{"formula": "Sr2NiTaO6", "sg": "I4/m, #87", "case": "V(Ni)^{0} center, 40-atom host supercell", "xc": "r²SCAN", "mean outward shift of the defect site's first shell of neighbours [Å]": 0.119, "largest shift of a host atom [Å]": 0.203}
{"formula": "Ru2PtAg", "sg": "Cm, #8", "case": "Ru(Pt)^{0} center, 36-atom host supercell", "xc": "r²SCAN", "mean outward shift of the defect site's first shell of neighbours [Å]": -0.028, "largest shift of a host atom [Å]": 0.036}
{"formula": "MnVSe3", "sg": "Pm, #6", "case": "v(Mn)^{0} center, 30-atom host supercell", "xc": "r²SCAN+rVV10", "remark": "doubtful", "mean outward shift of the defect site's first shell of neighbours [Å]": -0.044, "largest shift of a host atom [Å]": 0.234}
{"formula": "Ta3WRu2", "sg": "P4/mmm, #123", "case": "Ru(Ta)^{0} center (14-fold site), 24-atom host supercell", "xc": "r²SCAN", "mean outward shift of the defect site's first shell of neighbours [Å]": 0.003, "largest shift of a host atom [Å]": 0.251}
{"formula": "ordered PtSe1.5Te0.5", "sg": "P3m1, #156", "case": "Pt(Te)^{0} center (site 2 of 2), 36-atom host supercell", "xc": "r²SCAN+D3(BJ)", "mean outward shift of the defect site's first shell of neighbours [Å]": -0.123, "largest shift of a host atom [Å]": 0.283}
{"formula": "Co3Cu3Al8", "sg": "P-1, #2", "case": "V(Cu)^{0} center (10-fold site), 28-atom host supercell", "xc": "r²SCAN", "mean outward shift of the defect site's first shell of neighbours [Å]": -0.028, "largest shift of a host atom [Å]": 0.076}
{"formula": "Li7AuN2", "sg": "Cmmm, #65", "case": "V(N)^{0} center, 40-atom host supercell", "xc": "r²SCAN", "mean outward shift of the defect site's first shell of neighbours [Å]": 0.179, "largest shift of a host atom [Å]": 0.295}
{"formula": "GaAl7P7As", "sg": "Cm, #8", "case": "V(P)^{0} center (site 7 of 7), 32-atom host supercell", "xc": "r²SCAN", "mean outward shift of the defect site's first shell of neighbours [Å]": -0.146, "largest shift of a host atom [Å]": 0.380}
{"formula": "TaFePd14", "sg": "P4/mmm, #123", "case": "Fe(Pd)^{0} center (site 4 of 5), 32-atom host supercell", "xc": "GGA-PBEsol", "mean outward shift of the defect site's first shell of neighbours [Å]": -0.031, "largest shift of a host atom [Å]": 0.056}
{"formula": "YSc2InN4", "sg": "C2/m, #12", "case": "V(N)^{0} center (next to 1 In, 3 Sc and 2 Y), 32-atom host supercell", "xc": "r²SCAN", "mean outward shift of the defect site's first shell of neighbours [Å]": 0.071, "largest shift of a host atom [Å]": 0.165}
{"formula": "TiBiSe2", "sg": "P-6m2", "case": "neutral Ti-on-Bi antisite, 36-atom cell", "xc": "r²SCAN", "mean outward shift of the defect site's first shell of neighbours [Å]": -0.165, "largest shift of a host atom [Å]": 0.264}
{"formula": "Zr5Sn3Si", "sg": "P63/mcm, #193", "case": "Sn(Si)^{0} center, 36-atom host supercell", "xc": "r²SCAN", "mean outward shift of the defect site's first shell of neighbours [Å]": 0.108, "largest shift of a host atom [Å]": 0.139}
{"formula": "BaNpP2O8", "sg": "C2/c, #15", "case": "V(O)^{0} center (site 4 of 4), 48-atom host supercell", "xc": "GGA-PBEsol", "mean outward shift of the defect site's first shell of neighbours [Å]": -0.133, "largest shift of a host atom [Å]": 0.151}
{"formula": "Hf2FeCu", "sg": "Fm-3m, #225", "case": "V(Cu)^{0} center, 32-atom host supercell", "xc": "r²SCAN", "mean outward shift of the defect site's first shell of neighbours [Å]": -0.066, "largest shift of a host atom [Å]": 0.066}
{"formula": "La4InCl5", "sg": "C2/m, #12", "case": "V(La)^{0} center (next to 4 Cl and 2 In), 30-atom host supercell", "xc": "r²SCAN", "mean outward shift of the defect site's first shell of neighbours [Å]": 0.062, "largest shift of a host atom [Å]": 0.550}
{"formula": "CdSn3Se4", "sg": "R-3m, #166", "case": "Cd(Sn)^{0} center (site 2 of 2), 32-atom host supercell", "xc": "r²SCAN", "mean outward shift of the defect site's first shell of neighbours [Å]": -0.091, "largest shift of a host atom [Å]": 0.091}